Simulation summary

crystal & symmetry & theory & result \\
\hline
Y3Sc2InN6 & P3m1 & PBE & formation energy per atom -1.41 eV per atom \\
ordered Sn0.5Si1.5GeC & P3m1 & PBEsol & volume per atom 17.0 A^3/atom \\